Calculated properties

adsorbed PO on Al/Ni-terminated NiAl(110)
functional: RPBE//rev-vdW-DF2
remark: the same calculation in rev-vdW-DF2 missed its lab check
ΔEf (vs. H2O(g), PH3(g), H2(g)): -0.32 eV

OH* on Si-terminated t-WSi2(112)
functional: RPBE//rev-vdW-DF2
remark: the same calculation in rev-vdW-DF2 missed its lab check
energy of formation from H2O(g) and H2(g): -1.14 eV

atomic Al on Ir(111)
functional: r2SCAN+rVV10//rev-vdW-DF2
remark: the same calculation in rev-vdW-DF2 missed its lab check
formation energy with respect to Al(s): -1.29 eV

CH2C(C)O adsorbed on the Ru(0001) surface
functional: rev-vdW-DF2
remark: this method missed its lab check
ΔEf (vs. CH4(g), H2O(g), H2(g)): 3.13 eV